Zr4Sn4Fe2CoNi (space group P4) by DFT (r2SCAN) → density of states within about 0.4 eV of the Fermi level 0.612 states/eV per atom, spin polarisation near the Fermi level -11.33 %, largest spin moment on one atom 2.282 μB
monoclinic La$_2$Pd$_2$Al$_3$GaGe$_2$ (space group C2, #5) by DFT (r2SCAN) → density of states within about 0.4 eV of the Fermi level 0.246 states/eV per atom, energy of mixing from LaPdGa2Ge and LaPdAl2Ge in the Imm2 structure 8.705 meV/atom
MgCrAlO$_4$ spinel (space group Imma, #74) by optB88-vdW → density of states within about 0.4 eV of the Fermi level 0.286 states/eV per atom, spin polarisation near the Fermi level 100 %, largest spin moment on one atom 2.732 μB
monoclinic tungsten tin sulfide WSnS$_4$ (space group Cm, #8), Ta$_{W}$ defect, 1 of 6 replaced by hybrid DFT (HSE06) → density of states within about 0.4 eV of the Fermi level 0.207 states/eV per atom
tetragonal intermetallic YbCu$_2$ (space group I4$_1$/amd, #141) by DFT (r2SCAN) → density of states within about 0.4 eV of the Fermi level 0.450 states/eV per atom
tetragonal intermetallic Y$_2$Au$_2$Sn (space group P4$_2$/mnm, #136) by EV93 → density of states within about 0.4 eV of the Fermi level 0.471 states/eV per atom
tetragonal intermetallic TiVRu (space group I4mm, #107), Hf$_{Ti}$ defect, 1 of 9 replaced by r2SCAN+SOC → density of states within about 0.4 eV of the Fermi level 0.500 states/eV per atom
monoclinic Ti$_4$Si$_3$Ge (space group P2/m, #10), neutral Ti$_{Si}$ defect (site 3 of 3), supercell of 32 atoms by r2SCAN+D3(BJ)-ATM → density of states within about 0.4 eV of the Fermi level 0.593 states/eV per atom
Mo2Mn2VCo (space group C2/m) by r2SCAN+rVV10 → density of states within about 0.4 eV of the Fermi level 1.119 states/eV per atom, energy of mixing from Mo2Mn3Co and Mo2V3Co in the R-3m structure -44.48 meV/atom
cubic intermetallic ScFeIrRh (space group F$\bar{4}$3m, #216) by DFT (r2SCAN) → density of states within about 0.4 eV of the Fermi level 0.639 states/eV per atom, spin polarisation near the Fermi level -56.74 %, largest spin moment on one atom 3.487 μB
cubic yttrium zirconium nitride YZr$_3$N$_4$ (space group Pm$\bar{3}$m, #221), neutral C$_{i}$ defect, supercell of 32 atoms by LAK → density of states within about 0.4 eV of the Fermi level 0.243 states/eV per atom
Zr2PdGa (space group P4/mmm) by DFT (r2SCAN) → density of states within about 0.4 eV of the Fermi level 0.734 states/eV per atom
CuSbTe (space group P213), S substituting for Te, 1 in 8 by hybrid DFT (HSE06) → density of states within about 0.4 eV of the Fermi level 0.433 states/eV per atom
orthorhombic intermetallic V$_{14}$WMo (space group Cmmm, #65) by OFR2 → density of states within about 0.4 eV of the Fermi level 1.460 states/eV per atom
GaAlBi2 (space group R3m), Te substituting for Bi (next to 3 Al and 1 Ga), 1 in 14 by DFT (LDA) → density of states within about 0.4 eV of the Fermi level 0.137 states/eV per atom
tetragonal titanium tungsten germanide Ti$_2$WGe$_2$ (space group P4/mbm, #127) by DFT (r2SCAN) → density of states within about 0.4 eV of the Fermi level 0.408 states/eV per atom
monoclinic PdNb$_2$S$_2$Se$_4$ (space group C2/m, #12) by hybrid DFT (HSE06) → density of states within about 0.4 eV of the Fermi level 0.125 states/eV per atom
cubic intermetallic TaCo$_2$ (space group Fd$\bar{3}$m, #227), Sn$_{Co}$ defect, 1 of 16 replaced by DFT (r2SCAN) → density of states within about 0.4 eV of the Fermi level 1.024 states/eV per atom, spin polarisation near the Fermi level 2.33 %, net spin moment of the cell 24.37 μB, largest spin moment on one atom 1.561 μB
Hf6N5 (space group C2/m) by DFT (r2SCAN) → density of states within about 0.4 eV of the Fermi level 0.332 states/eV per atom
Ga2NAs (space group Pm) by DFT (PBEsol) → density of states within about 0.4 eV of the Fermi level 0.109 states/eV per atom
orthorhombic intermetallic Mg$_3$Ga (space group Pmmn, #59), neutral V$_{Mg}$ defect (site 1 of 2), supercell of 32 atoms by DFT (r2SCAN) → density of states within about 0.4 eV of the Fermi level 0.321 states/eV per atom
cubic intermetallic Fe$_2$GaAl (space group Fm$\bar{3}$m, #225) by SCAN+rVV10 (remark: doubtful: the cells may be in different spin or electronic states, so their differences needn't come from the stated change) → density of states within about 0.4 eV of the Fermi level 0.993 states/eV per atom, spin polarisation near the Fermi level -76.91 %, largest spin moment on one atom 0.837 μB
tetragonal vanadium tungsten molybdenum silicide VW$_2$MoSi$_8$ (space group P4/mmm, #123) by vdW-DF3-opt1 → density of states within about 0.4 eV of the Fermi level 0.237 states/eV per atom
AgSn2TeSe3 (space group R-3m) by DFT (LDA) → density of states within about 0.4 eV of the Fermi level 0.420 states/eV per atom
trigonal zirconium nickel silicide Zr$_3$Ni$_4$Si$_2$ (space group P31m, #157) by BEEF-vdW → density of states within about 0.4 eV of the Fermi level 0.799 states/eV per atom
monoclinic Nb$_4$AsP$_3$ (space group Cm, #8) by hybrid DFT (HSE06) (remark: doubtful: the average over energy may be far from the value at the Fermi level itself, and can even change the other way) → density of states within about 0.4 eV of the Fermi level 0.153 states/eV per atom
trigonal intermetallic ScCoZn (space group P31m, #157), Ir$_{Co}$ defect (next to 6 Sc and 3 Zn), 1 of 9 replaced by DFT (LDA) → density of states within about 0.4 eV of the Fermi level 0.748 states/eV per atom
α-Sn by SCAN → density of states within about 0.4 eV of the Fermi level 0.091 states/eV per atom
cubic intermetallic TiRh$_3$ (space group Pm$\bar{3}$m, #221), Cr$_{Ti}$ defect, 1 of 8 replaced by optB86b-vdW → density of states within about 0.4 eV of the Fermi level 0.857 states/eV per atom
trigonal intermetallic NiAuAgIn$_2$ (space group P3m1, #156), neutral Ag$_{Au}$ defect, supercell of 30 atoms by hybrid DFT (HSE06) → density of states within about 0.4 eV of the Fermi level 0.377 states/eV per atom
rhombohedral intermetallic Ba$_2$PtPdGa$_6$ (space group R$\bar{3}$m, #166), neutral V$_{Pd}$ defect, supercell of 40 atoms by r2SCAN+SOC → density of states within about 0.4 eV of the Fermi level 0.309 states/eV per atom
triclinic CrSi$_4$P$_4$ (space group P1, #1), S$_{P}$ defect (site 1 of 4), 1 of 16 replaced by DFT (PBEsol) → density of states within about 0.4 eV of the Fermi level 0.245 states/eV per atom, net spin moment of the cell 7 μB, largest spin moment on one atom 1.809 μB